Simulation summary

r²SCAN+U predicts that NiRhAsO<sub>6</sub> in P-31c has a Pugh's ductility index (B/G) of 1.90, a longitudinal sound velocity of 6.77 km/s, a speed of sound (transverse waves) of 3.77 km/s, a Debye sound velocity v<sub>D</sub> of 4.19 km/s, a Debye temp. of 578 K and a minimum lattice thermal conductivity κ<sub>min</sub> of 1.7 W m-1 K-1.

r²SCAN predicts that NiPt6Ag in P4/mmm has a formation enthalpy of 0.0 eV per atom.